Computed values

rhombohedral CuAu6 (space group R-3m) / DFT-r2SCAN / states at the Fermi level: 0.27 per eV per atom